At the BEEF-vdW on rev-vdW-DF2 geometries level, an ordered monolayer of the sulfonic acid C10H5F17O3S (R-SO3H → RSO3* + H*, R = 1H,1H,2H,2H-perfluorodecyl, H* on a surface anion) on pristine m-ZrO2(-111) (remark: not checked against measurements; a small difference, which magnifies errors) shows an incremental reaction energy per added molecule (2.25 → 3.38 nm⁻², negative if exothermic) of -2.6 eV. According to r2SCAN+rVV10 on rev-vdW-DF2 geometries, an ordered monolayer of the alcohol C12H26O (R-OH → RO* + H*, R = dodecyl, H* on a surface anion) on pristine (1-102) face of the α polymorph of Al2O3 (remark: not checked against measurements; a small difference, which magnifies errors) has an incremental reaction energy per added molecule (2.74 → 4.11 nm⁻², negative if exothermic) of -3.3 eV. According to optB88-vdW on rev-vdW-DF2 geometries, an ordered monolayer of the thiol C7H8S (R-SH → RS* + ½ H2, R = benzyl) on bare RuAl(110) surface (remark: not checked against measurements; r2SCAN+rVV10's magnetism here may be an artefact; a small difference, which magnifies errors; at one density or more, a ring has leant over, and binds through its carbons) has an incremental reaction energy per added molecule (3.19 → 3.99 nm⁻², negative if exothermic) of -2.2 eV. According to rev-vdW-DF2, an ordered monolayer of the sulfonic acid C18H38O3S (R-SO3H → RSO3* + ½ H2, R = octadecyl) on clean iridium (111) surface (remark: not checked against measurements; a thicker slab probably binds a little more strongly; a small difference, which magnifies errors) has an incremental reaction energy per added molecule (3.93 → 4.49 nm⁻², negative if exothermic) of -2.3 eV and an incremental reaction energy per added molecule (4.49 → 5.24 nm⁻², negative if exothermic) of -0.5 eV. At the r2SCAN+rVV10 on rev-vdW-DF2 geometries level, an ordered monolayer of the phosphonic acid C2H7O3P (R-PO(OH)2 → RPO3H* + H*, R = ethyl, H* on a surface anion) on bare AlN(10-10) (remark: not checked against measurements; a small difference, which magnifies errors; at one density or more, protons moved, so the layer isn't quite the equation's product; at one density or more, the molecules pull a cation off the surface, and may etch it) shows an incremental reaction energy per added molecule (3.24 → 4.32 nm⁻², negative if exothermic) of -3.3 eV. At the r2SCAN+rVV10 on rev-vdW-DF2 geometries level, an ordered monolayer of the carboxylic acid C19H38O2 (R-COOH → RCOO* + ½ H2, R = octadecyl) on bare Cu(110) (remark: not checked against measurements; a thicker slab binds a little more weakly; a small difference, which magnifies errors) shows an incremental reaction energy per added molecule (3.72 → 4.46 nm⁻², negative if exothermic) of -3.2 eV and an incremental reaction energy per added molecule (4.46 → 5.58 nm⁻², negative if exothermic) of -2.5 eV. According to BEEF-vdW on rev-vdW-DF2 geometries, an ordered monolayer of the phosphonic acid C10H6F17O3P (R-PO(OH)2 → RPO3H* + H*, R = 1H,1H,2H,2H-perfluorodecyl, H* on a surface anion) on bare β-Ga2O3(010) (remark: not checked against measurements; the uncoated surface has a lower, rebuilt form; a small difference, which magnifies errors; at one density or more, protons moved, so the layer isn't quite the equation's product; at one density or more, includes a rearrangement of the surface) has an incremental reaction energy per added molecule (1.46 → 2.91 nm⁻², negative if exothermic) of -3.5 eV. At the optB88-vdW on rev-vdW-DF2 geometries level, an ordered monolayer of the thiol C12H23F3S (R-SH → RS* + H*, R = 12,12,12-trifluorododecyl, H* on a surface anion) on adsorbate-free rutile-type TiO2(110) (remark: not checked against measurements; sensitive to the slab's thickness; a small difference, which magnifies errors; at one density or more, not every molecule is bonded to the surface; at one density or more, protons moved, so the layer isn't quite the equation's product) shows an incremental reaction energy per added molecule (3.49 → 3.92 nm⁻², negative if exothermic) of -1.5 eV. According to optB88-vdW on rev-vdW-DF2 geometries, an ordered monolayer of the phosphonic acid C11H26NO3P (R-PO(OH)2 → RPO3H* + ½ H2, R = 11-aminoundecyl) on clean silver (111) surface (remark: not checked against measurements; a small difference, which magnifies errors) has an incremental reaction energy per added molecule (3.47 → 3.97 nm⁻², negative if exothermic) of -3.1 eV and an incremental reaction energy per added molecule (3.97 → 4.63 nm⁻², negative if exothermic) of -2.3 eV. At the BEEF-vdW on rev-vdW-DF2 geometries level, an ordered monolayer of the thiol C6H6S (R-SH → RS* + ½ H2, R = phenyl) on bare CoSi2(111), ending in a Si-Co-Si trilayer (remark: not checked against measurements; a small difference, which magnifies errors) shows an incremental reaction energy per added molecule (3.28 → 4.10 nm⁻², negative if exothermic) of -0.5 eV. According to r2SCAN+rVV10 on rev-vdW-DF2 geometries, an ordered monolayer of the carboxylic acid C11H5F17O2 (R-COOH → RCOO* + ½ H2, R = 1H,1H,2H,2H-perfluorodecyl) on clean palladium (111) surface (remark: not checked against measurements; r2SCAN+rVV10's magnetism here may be an artefact; a small difference, which magnifies errors; at one density or more, without spin, though the layer may be magnetic) has an incremental reaction energy per added molecule (2.54 → 3.05 nm⁻², negative if exothermic) of -1.9 eV. According to r2SCAN+rVV10 on rev-vdW-DF2 geometries, an ordered monolayer of the sulfonic acid C6H6O3S (R-SO3H → RSO3* + H*, R = phenyl, H* on a surface anion) on bare GaN(10-10) surface (remark: not checked against measurements; a small difference, which magnifies errors) has an incremental reaction energy per added molecule (2.43 → 3.04 nm⁻², negative if exothermic) of -4.4 eV and an incremental reaction energy per added molecule (3.04 → 4.06 nm⁻², negative if exothermic) of -2.8 eV. According to optB88-vdW on rev-vdW-DF2 geometries, an ordered monolayer of the phosphonic acid C18H39O3P (R-PO(OH)2 → RPO3H* + ½ H2, R = octadecyl) on bare W(110) (remark: not checked against measurements; a small difference, which magnifies errors) has an incremental reaction energy per added molecule (3.54 → 4.04 nm⁻², negative if exothermic) of -5.4 eV and an incremental reaction energy per added molecule (4.04 → 4.72 nm⁻², negative if exothermic) of -5.7 eV. At the r2SCAN+rVV10 on rev-vdW-DF2 geometries level, an ordered monolayer of the carboxylic acid C12H24O3 (R-COOH → RCOO* + ½ H2, R = 11-hydroxyundecyl) on bare NiAl(110) surface (remark: not checked against measurements; a small difference, which magnifies errors) shows an incremental reaction energy per added molecule (3.46 → 4.33 nm⁻², negative if exothermic) of -2.5 eV. According to r2SCAN+rVV10 on rev-vdW-DF2 geometries, an ordered monolayer of the amine C8H19N (R-NH2 → RNH2*, R = octyl) on bare RuO2(110) surface (remark: not checked against measurements; r2SCAN+rVV10's magnetism here may be an artefact; a small difference, which magnifies errors; at one density or more, without spin, though the layer may be magnetic) has an incremental reaction energy per added molecule (2.55 → 3.40 nm⁻², negative if exothermic) of -1.9 eV and an incremental reaction energy per added molecule (3.40 → 5.10 nm⁻², negative if exothermic) of -1.1 eV.